Computed values

We ran r2SCAN+rVV10 on rutile TiO2 ((001) film at +2% biaxial strain, space group I-4) (remark: not checked against measurements; its symmetry isn't settled) and found that its strain energy referenced to the fully relaxed, stress-free cell is 27.1 meV per formula unit and its mean in-plane stress (positive for tension) is 6.3 GPa.

When peracetic acid-mediated oxidation of the Si–H bond of Si(GeH3)F2-H (a molecular model of SiGe) in water (reactants plus 3 explicit H2O, etchant conc. 1 M, multistep oxidative route) is calculated with ωB97M-V/SMD//B3LYP-D4 (remark: this method missed its lab check), the G(reactant complex) − G(separated reactants) at 25 °C is 23.0 kJ mol⁻¹, the free energy of TS1 (Si–O formation with H transfer) relative to the isolated reactants at 25 °C is 31.8 kJ mol⁻¹, the free energy of the adduct intermediate relative to the isolated reactants at 25 °C is 31.2 kJ mol⁻¹, the Gibbs free energy of TS2 (H–O formation, Si–H and O–O cleavage, H transfer) relative to the separated reactants at 25 °C is 75.5 kJ mol⁻¹ and the Gibbs free energy of the product complex relative to the separated reactants at 25 °C is -441.3 kJ mol⁻¹.

When the reaction [CHO2]* + Mo(CO)6 → [CHO2]Mo(CO)5* + CO at a full inhibitor layer of HCOOH (bound by HCOOH + NH2* → CHO2* + NH3; 4.3 per nm²) on NH2/NH-terminated amorphous Si3N4 (4.3 NH2/nm², 4.3 NH/nm²) (1.16 nm² surface unit cell) is calculated with optB88-vdW//r2SCAN+rVV10 (remark: not checked against measurements; an unconfirmed saddle; its edge-sharing tetrahedra may be unusually reactive; one patch of a glass that a learned potential made; the slab has a lower form), the transition-state energy referenced to the reactants at infinite separation is 0.66 eV and the ETS − EIS, with the adsorbed state as initial state (IS) is 1.37 eV.

We ran scalar-relativistic MP2 on the S + Hf system (two neutral atoms in free space) (lowest-lying state found, measured from the free-atom dissociation limit) (remark: not checked against measurements) and found that its interatomic potential energy U(r) at r = 0.45 Å is 2225.8 eV, its interatomic potential energy U(r) at r = 0.5 Å is 1594.2 eV, its interatomic potential energy U(r) at r = 0.6 Å is 863.4 eV, its interatomic potential energy U(r) at r = 0.7 Å is 506.1 eV and its interatomic potential energy U(r) at r = 0.8 Å is 311.9 eV.

When the reaction Si-N + H2S → Si-SH + H-N of one molecule with one Si-N bond in hydrogenated amorphous silicon carbonitride (a-SiCN:H, 39 at.% H, Si36N22C28H54 cell) (lowest obtained in a survey of bonds of the same type) is calculated with r2SCAN on r2SCAN+rVV10 geometries (remark: the same calculation in r2SCAN+rVV10 missed its lab check on reaction energies; the glass is a bond-switching model), the energy of the product minus that of the free molecule plus the empty glass is -0.96 eV.

When gaseous AlCl2(NCO) (name: dichloro(isocyanato)aluminium) is calculated with ωB97M-V//ωB97X-D3(BJ) (remark: not checked against measurements), the vertical IP is 11.41 eV, the adiabatic ionisation potential (AIP) is 10.99 eV, the adiabatic electron affinity (EA_a) is 1.26 eV and the anion vertical detachment energy is 2.55 eV.

We ran PBEsol + Landauer transport on Co impurity at the hcp Ru (20-21)[1-210] symmetric tilt GB (Ru-site substitution, solute areal density 1.39 nm⁻²) (remark: the same calculation in r2SCAN missed its lab check on pure metals' clean boundaries; what a magnetic solute adds depends strongly on the functional; the functionals differ on the solute's moment; may not be converged; its magnetic state is unsure) and found that its solute contribution to the specific grain boundary resistance is 0.016 fΩ m², its specific resistance is 0.488 fΩ m², its mean reflection coefficient for electrons is 42.2 % and its Landauer conductance per unit area is 0.8640 ×10¹⁵ S/m².

When O interstitial near the amorphous HfO2/amorphous InGaZnO4 interface (z = 3.9 Å into a-HfO2 (z = 0 at interface 1), bonding neighbors: q = +2, 3 Hf + 1 O, and q = -2, 3 Hf) is calculated with HSE06 (remark: one site in one model; not converged with the cell's size; this method missed its lab check), the +2/+1 CTL referenced to the VBM of amorphous InGaZnO4 is 1.08 eV, the thermodynamic transition level (+2/+1), energy below the conduction band minimum of amorphous InGaZnO4 is 1.54 eV, the +2/+1 CTL referenced to the VBM of amorphous HfO2 is 0.71 eV and the thermodynamic transition level (+2/+1), energy below the conduction band minimum of amorphous HfO2 is 4.84 eV.

When Si diffusing interstitially in hexagonal La2O3 (space group P-3m1, #164) (path: the lowest for long-range travel within one plane, charge 0) is calculated with r2SCAN (remark: not checked against measurements), the migration barrier is 1.05 eV.

We ran optB86b-vdW on a parallel bilayer of PtS2 on H-MoTe2 in AbA CaB stacking (sites lettered from the bottom, anions in capitals, strained to a common lattice) (remark: not checked against measurements) and found that its calculated band gap Eg is 0.56 eV.

We ran PBEsol on rescaled r2SCAN geometries on a free-standing 1.15 nm thick (111) film of Al (space group Fm-3m) (5 atomic layers) (remark: not checked against measurements) and found that its energy per atom relative to the bulk crystal at 0 K is 0.171 eV per atom and its excess energy per unit nominal surface area at 0 K is 0.98 J/m2.

We ran r2SCAN+rVV10 on tetragonal (P42/nmc) ZrO2:Dy with Dy at a cation-site fraction of 6.25% and compensating V_O at an O-site fraction of 1.56% (cell and ions relaxed to zero stress, single Zr30Dy2O63 SQS cell) (remark: not checked against measurements) and found that its mean optical dielectric constant is 5.05.